First-principles data

* IrNi5 (space group P-62m): rMS-RPBEl calculated energy band gap 0.0 eV
* PdAuSb2 (space group P-3m1): MACE-MPA-0 (machine-learned potential) min. optical phonon freq. at Γ (imag. as negative) 46.09 cm^-1
* WNb2S6 (space group P-6m2): r²SCAN+D3(BJ) mean atomic volume 19 Å³ per atom
* FeGaO3 (space group P63/mmc), spins 90° spiral: LDA+U (remark: doubtful: differences from other cells or methods may come from unequal k-meshes, smearings or other settings) energy referenced to the calculation started from parallel spins -1.887 meV per Fe atom
* Mg4La4N4SO3 (space group Cm): HSE06 a-axis length 11.62 Å, b 7.686 Å, c-axis length 8.272 Å, ρ_calc 4.683 g/cm^3, average nearest-neighbor distance 2.140 Å, ∠(a, c) of the conventional cell 130.7 degrees
* InTlF6 (space group R-3): DD-r²SCANH calculated smallest valence-to-conduction band gap at the same k-point 7.023 eV
* FrRb2Ag3Sb2 (space group R-3m): HSE06 mean atomic volume 36 Å³ per atom
* Zn2SeTe (space group R3m), R3m order with 12% unlike pairs: PBEsol enthalpy of formation -0.5 eV atom⁻¹
* Co2Ag2Ir3 (space group Cm): PBEsol net magnetization 0.6 μB/atom
* YAg2Al2 (space group I4/mmm): HSE06 (remark: without LO-TO splitting) highest optical phonon frequency at Γ 280 cm^-1
* LuNb2Al4 (space group I4/mmm), +2% biaxial strain in the (001) plane: r²SCAN+SOC N(E) within ~0.2 eV of EF 0.480 states/eV per atom, elastic strain energy 11.66 meV per atom, average of the two in-plane principal stresses (tension taken as positive) 4.855 GPa
* In7GaSb5As3 (space group P3m1), at 4 GPa: GAM mean atomic volume 32 Å³ per atom
* Hf5TiRh8In2 (space group P2/m), +2.4% biaxial strain in the (100) plane: HISS calculated energy band gap 0.0 eV
* ZrSnPt3Se10 (space group P3m1), +1.6% biaxial strain in the (0001) plane, other dimensions held: r²SCAN+rVV10+SOC N(E) within ~0.4 eV of EF 0.159 states/eV per atom
* Ag3In2 (space group Fddd): BEEF-vdW (remark: doubtful: it includes the strain energy of another functional's geometry) enthalpy of formation 0.1 eV atom⁻¹
* MgTaCo2 (space group Fm-3m): HSEsol net magnetization 0.3 μB/atom